ordered Hg$_{0.2}$Zn$_{0.8}$Te [R3m]
functional: hybrid DFT (HSE06)
computed smallest direct gap: 1.35 eV
computed E$_g$^SOC: 1.03 eV

AgGaS$_5$Zn$_3$ [P1], Li atom occupying a Zn lattice site ($\mathrm{Li_{Zn}}$)
functional: derived from HSE06, and from the study of a defect (r2SCAN, against HSE06's band edges, with one trapped carrier's self-interaction removed)
depth of the dopant acceptor level from the nearest band edge: 0.36 eV

B$_6$N$_6$Zn [Pmm2]
functional: DFT (r2SCAN)
density: 2.46 g/cm³
E$_{hull}$ (compound itself excluded from the hull): 69 meV per atom
cohesive energy (E$_{coh}$): 6.38 eV/atom
density of states at the Fermi level: 0.06 per eV per atom

Pd$_{16}$Si$_7$Zr$_6$(20-25) surface [R3m]
functional: DFT (r2SCAN)
γ$_{surf}$: 1.64 J/m²

Ba6Ga10Al2O23(O2) [C2]
functional: hybrid DFT (HSE06)
computed band gap E$_g$: 4.97 eV

GaK$_2$N$_4$Na$_2$V [P2/c]
functional: DFT (r2SCAN)
mean atomic volume: 15.4 Å^3/atom

GeO$_{36}$SiSr$_{12}$Ti$_{10}$(010) surface [P2/m]
functional: DFT (r2SCAN)
γ$_{surf}$: 1.22 J/m²

Al$_8$FrLi$_3$Sb$_4$Te$_8$(001) surface [I-4m2]
functional: r2SCAN+rVV10
VBM depth below vacuum (semi-local functional): 1.74 eV
electron affinity (semilocal DFT): 0.30 eV